Hf2CoCuGe2 (hafnium cobalt copper germanide) (P3m1), (11-20) facet, 4.1 Å film; r2SCAN meta-GGA; electronic DOS in a window of about ±0.2 eV centered on the Fermi energy 0.456 states/eV per atom
Zr2ZnN (zirconium zinc nitride) (Cmcm), (100) facet, 4.9 Å film; HSE06 hybrid DFT; electronic DOS in a window of about ±0.2 eV centered on the Fermi energy 0.732 states/eV per atom
HfCoSi (hafnium cobalt silicide) (I4/mmm), (100) facet, 5.5 Å film; mBEEF; electronic DOS in a window of about ±0.2 eV centered on the Fermi energy 0.603 states/eV per atom
eta-Sn4Au (Ccce); HSE06 hybrid DFT; electronic DOS in a window of about ±0.2 eV centered on the Fermi energy 0.366 states/eV per atom
Zr2AuAg (P4/mmm), (110) surface, 6.5 Å film; WC; electronic DOS in a window of about ±0.2 eV centered on the Fermi energy 1.106 states/eV per atom
Co-Zn-Al compound Co4ZnAl5 (P4/mmm), (110) facet, 6.0 Å film; vdW-DF; electronic DOS in a window of about ±0.2 eV centered on the Fermi energy 0.748 states/eV per atom
TiHfS2Se2 (Pm); rev-vdW-DF2; electronic DOS in a window of about ±0.2 eV centered on the Fermi energy 0.127 states/eV per atom
Fe-Ir-Ga compound FeIrGa (P-62m); optPBE-vdW; electronic DOS in a window of about ±0.2 eV centered on the Fermi energy 0.615 states/eV per atom; degree of spin polarisation around E_F -23.79 %; largest single-site spin moment (m_max) 2.669 Bohr magnetons
Ta2WMoC4 (tantalum tungsten molybdenum carbide) (P3m1), (11-20) facet, 5.9 Å film; GGA-PBEsol; electronic DOS in a window of about ±0.2 eV centered on the Fermi energy 0.662 states/eV per atom
FePd2Cu (P4/mmm), (110) surface, 3.8 Å film; GGA-PBEsol; electronic DOS in a window of about ±0.2 eV centered on the Fermi energy 0.938 states/eV per atom; degree of spin polarisation around E_F -63.19 %; largest single-site spin moment (m_max) 3.197 Bohr magnetons
MgHf2C (magnesium hafnium carbide) (R3m), (11-20) facet, 9.8 Å film; BEEF-vdW; electronic DOS in a window of about ±0.2 eV centered on the Fermi energy 0.711 states/eV per atom
Ti2CO (I4_1/amd), (110) facet, 4.5 Å film; vdW-DF2; electronic DOS in a window of about ±0.2 eV centered on the Fermi energy 0.686 states/eV per atom
Nb-W-Mo compound NbW5Mo4 (P4/mmm), (101) facet, 12.4 Å film; HSE06 hybrid DFT; electronic DOS in a window of about ±0.2 eV centered on the Fermi energy 0.576 states/eV per atom
La-Sc-Zn compound La3ScZn4 (P4/mmm), (110) facet, 4.9 Å film; GGA-PBEsol; electronic DOS in a window of about ±0.2 eV centered on the Fermi energy 1.261 states/eV per atom
Co-Ni-Sn compound CoNiSn4 (R-3m), (11-20) facet, 4.3 Å film; r2SCAN meta-GGA; electronic DOS in a window of about ±0.2 eV centered on the Fermi energy 0.624 states/eV per atom
Y5NiSe4 (yttrium nickel selenide) (I4/m); DFT-LDA; electronic DOS in a window of about ±0.2 eV centered on the Fermi energy 0.697 states/eV per atom